Calculated properties

When splitting of chemisorbed N(CH3)3 into adsorbed CH3N(CH2)CH3 and a hydrogen adatom on Al-terminated NiAl(100) is calculated with rev-vdW-DF2 (remark: not checked against measurements), the reaction energy for separately adsorbed reactants and products is -0.71 eV.
We ran r²SCAN on r²SCAN+rVV10 geometries on the reaction B-C + HBr → B-Br + H-C of one molecule with one B-C bond in SiBCN glass (H atomic fraction 8%, model stoichiometry Si28B24N54C8H10) (at one 1.55 Å bond picked as typical, with the attacked B bonded to 2 N and 1 C, and the leaving C to 2 B and 2 Si at angles of 99°, 111° and 118° to the bond) (remark: the same calculation in r2SCAN+rVV10 missed its lab check on reaction energies; the glass is a bond-switching model; this glass's gap and easiest reactions may be those of defects; the molecule splits at another bond first) and found that its energy of reaction from the separated gas molecule and glass, negative when energetically favored is 1.20 eV.
We ran PBE0-D3(BJ) on r²SCAN+rVV10 geometries on the reaction Nb-O + H2 → Nb-H + H-O of one molecule with one Nb-O bond in non-crystalline Nb2O5 (lowest found in a search over such bonds) (remark: the same calculation in r2SCAN+rVV10 missed its lab check on reaction energies; a learned potential made the glass; the search is unsure in glasses with a metal; reducing the cations instead may be far more favourable; the attacked bond doesn't fully break) and found that its energy of reaction from the separated gas molecule and glass, negative when energetically favored is -0.42 eV.
When dissociation of adsorbed cyclo[C(CH2)CCHCHCH] into adsorbed cyclo[C(CH)CCHCHCH] and adsorbed H on the Si-terminated ZrSi2(021) slab (axis convention c < a < b) is calculated with optB88-vdW//rev-vdW-DF2 (remark: not checked against measurements), the reaction energy for separately adsorbed reactants and products is -0.28 eV.
When the reaction Zr(CH3O)(MeCp)2(CH3)* + H* → Zr(CH3O)(MeCp)(CH3)* + MeCpH* on Al-terminated D023-ZrAl3(110) (MeCpH: 1-methylcyclopentadiene) is calculated with RPBE//rev-vdW-DF2 (remark: this method puts whole depositions too far uphill), the reaction energy for separately adsorbed reactants and products is -0.22 eV.
We ran rev-vdW-DF2 on the reaction CCC* → C2* + C* on Al/Cu-terminated η2-CuAl(001) (axes b < c < a) (remark: not checked against measurements) and found that its reaction energy for separately adsorbed reactants and products is -0.05 eV.
When the splitting of surface-bound Si3H8 into adsorbed SiH3SiHSiH3 and one hydrogen adatom on the silicon-terminated (10-12) face of TaSi2 precovered with 6.5 iodine atoms per square nanometer (1.53 nm² cell) is calculated with r²SCAN+rVV10//rev-vdW-DF2 (remark: not checked against measurements; the surface itself rearranges; an adsorbed state may be short-lived; it may split as it lands; the layer rearranges into a higher form than its reference, and a lower one may exist; an adsorbate has partly split; the search may have missed a lower arrangement of the layer), the reaction energy for separately adsorbed reactants and products is 0.89 eV.
We ran HSE06-D3(BJ)//r²SCAN+rVV10 with a CCSD(T) cluster correction on the etch step (*O)3Si(OH) + HF(g) + NH3(g) → (*O)3SiF + H2O(g) + NH3(g) (HF replacing OH, with NH3 as the proton's relay) on α-quartz SiO2(10-10) with 7.6 vicinal silanols per nm² (1.31 nm² cell) (remark: not checked against measurements) and found that its overall reaction energy (isolated reactants to isolated products) is 0.04 eV, its E(adsorbed products) − E(separated reactants) is -1.12 eV and its desorption energy E_des of both gas-phase products is 1.15 eV.